First-principles data

Crystal  System  Functional  Remark  Result
clean (100)-oriented MgO surface  surface Mg atom (bonded to 5 O, and to O of the adsorbate; level with the adsorbate-free surface's top heavy atom; one of 3 alike) beside intact adsorbed W(CO)6, adsorbate coverage of 0.71 per nm²  r2SCAN ΔSCF on r2SCAN+rVV10 geometries  its lab check passed, but had no case like this  Mg 2p3/2 core-level shift with respect to the substrate line 0.62 eV; initial-state contribution to the Mg 2p3/2 core-level shift relative to the substrate peak 0.45 eV; final-state relaxation term in BE(Mg 2p3/2) − BE(substrate Mg 2p3/2) 0.17 eV
clean (110)-oriented RuAl surface  Mg atom (in C5H5Mg; bonded to 5 C, and to 2 Ru and Al of the surface) of reacted MgCp2 (split into C5H5Mg (on Al and Ru) and C5H5 (on Ru)), adsorbate coverage of 1.00 per nm²  r2SCAN ΔSCF on r2SCAN+rVV10 geometries  not checked against measurements; other products may be lower  core-level Mg 2p3/2 binding-energy shift (relative to Mg bonded to 10 C in gaseous MgCp2, after adding the adsorbate-free surface's work function) -2.35 eV; initial-state part of the Mg 2p3/2 shift (relative to Mg bonded to 10 C in gaseous MgCp2, after adding the adsorbate-free surface's work function) 0.27 eV; final-state (screening) part of the Mg 2p3/2 shift (relative to Mg bonded to 10 C in gaseous MgCp2, after adding the adsorbate-free surface's work function) -2.62 eV
a-HfO2 (6.7 OH/nm²)  Mg atom (bonded to 6 C, and to 2 O of the surface) of intact adsorbed MgCp2, adsorbate coverage of 0.84 per nm²  PBEsol ΔSCF on r2SCAN+rVV10 geometries  not checked against measurements; one small patch, and a learned potential made the glass; partly dissociated, with a bond stretched by over 18%  core-level Mg 2p3/2 binding-energy shift (relative to Mg bonded to 10 C in gaseous MgCp2) -2.07 eV
gaseous bis(ethylcyclopentadienyl)magnesium (Mg(EtCp)2)  Mg atom (bonded to 10 C), free molecule  r2SCAN ΔSCF on r2SCAN+rVV10 geometries  its lab check passed, but lacked some of these elements  core-level Mg 2p3/2 binding-energy shift (relative to Mg bonded to 10 C in gaseous MgCp2) -0.31 eV; initial-state part of the Mg 2p3/2 shift (relative to Mg bonded to 10 C in gaseous MgCp2) -0.16 eV; final-state (screening) part of the Mg 2p3/2 shift (relative to Mg bonded to 10 C in gaseous MgCp2) -0.15 eV
α-cristobalite SiO2(101) with 4.9 single silanols per nm²  Mg atom (in C6H18HfMgN3O; bonded to O and N, and to 2 O of the surface) of the adsorbed product of the step Mg-O-H* + Hf(NMe2)4 → Mg-O-Hf(NMe2)3* + HNMe2 (earlier: MgCp2 binds at O-H and loses Cp as CpH, then H2O replaces the grafted group's Cp with OH, releasing CpH), coverage 0.61 per nm²  HSE06 ΔSCF on r2SCAN+rVV10 geometries  not checked against measurements; the product may have lower forms  core-level Mg 2p3/2 binding-energy shift (relative to Mg bonded to 10 C in gaseous MgCp2) -0.77 eV
p(2×2)-O/Ir(111) (0.25 ML, fcc hollow)  Mg atom (bonded to 6 C, and to O and Ir of the surface) of intact adsorbed MgCp2, adsorbate coverage of 0.98 per nm²  r2SCAN ΔSCF on r2SCAN+rVV10 geometries  not checked against measurements; partly dissociated, with a bond stretched by over 18%  core-level Mg 2p3/2 binding-energy shift (relative to Mg bonded to 10 C in gaseous MgCp2, after adding the adsorbate-free surface's work function) -0.26 eV; initial-state part of the Mg 2p3/2 shift (relative to Mg bonded to 10 C in gaseous MgCp2, after adding the adsorbate-free surface's work function) 1.97 eV; final-state (screening) part of the Mg 2p3/2 shift (relative to Mg bonded to 10 C in gaseous MgCp2, after adding the adsorbate-free surface's work function) -2.23 eV
gaseous bis(N,N'-diisopropylacetamidinato)magnesium (Mg(iPr-amd)2)  Mg atom (bonded to 4 N), free molecule  r2SCAN ΔSCF on r2SCAN+rVV10 geometries  its lab check passed, but lacked some of these elements  core-level Mg 2p3/2 binding-energy shift (relative to Mg bonded to 10 C in gaseous MgCp2) -1.82 eV; initial-state part of the Mg 2p3/2 shift (relative to Mg bonded to 10 C in gaseous MgCp2) -1.82 eV; final-state (screening) part of the Mg 2p3/2 shift (relative to Mg bonded to 10 C in gaseous MgCp2) 0.00 eV
bare amorphous InGaZnO4  Mg atom (in C5H5Mg; bonded to 3 C, and to 3 O of the surface) of reacted MgCp2 (split into C5H5Mg (on O and Zn) and C5H5 (on In)), coverage 0.86 per nm²  PBEsol ΔSCF on r2SCAN+rVV10 geometries  not checked against measurements; one small patch, and a learned potential made the glass; other products may be lower  core-level Mg 2p3/2 binding-energy shift (relative to Mg bonded to 10 C in gaseous MgCp2) -0.69 eV
Si3N4(0001) (β phase, NH2: 6.0 nm⁻², NH: 6.0 nm⁻²)  Mg atom (bonded to 7 C, and to N of the surface) of intact adsorbed MgCp2, adsorbate coverage of 0.67 per nm²  PBEsol ΔSCF on r2SCAN+rVV10 geometries  not checked against measurements; partly dissociated, with a bond stretched by over 18%  core-level Mg 2p3/2 binding-energy shift (relative to Mg bonded to 10 C in gaseous MgCp2) -1.99 eV
Cu(111) (clean surface)  Mg atom (bonded to 4 C, and to 4 Cu of the surface) of intact adsorbed MgCp2, adsorbate coverage of 1.14 per nm²  r2SCAN ΔSCF on r2SCAN+rVV10 geometries  not checked against measurements; partly dissociated, with a bond stretched by over 18%; at best metastable, as a reacted form is lower  core-level Mg 2p3/2 binding-energy shift (relative to Mg bonded to 10 C in gaseous MgCp2, after adding the adsorbate-free surface's work function) -1.79 eV; initial-state part of the Mg 2p3/2 shift (relative to Mg bonded to 10 C in gaseous MgCp2, after adding the adsorbate-free surface's work function) 1.01 eV; final-state (screening) part of the Mg 2p3/2 shift (relative to Mg bonded to 10 C in gaseous MgCp2, after adding the adsorbate-free surface's work function) -2.80 eV